EuCO3 (Pnma) by r2SCAN => mass per unit volume 5.49 g/cm^3, E_compound − E_competing phases -48 meV atom⁻¹, cohesive energy 6.06 eV/atom
Gd₃(BO₃)S₃ (P1̄, no. 2) by r2SCAN => mass per unit volume 6.14 g/cm^3, E_compound − E_competing phases 0 meV atom⁻¹, cohesive energy 6.40 eV/atom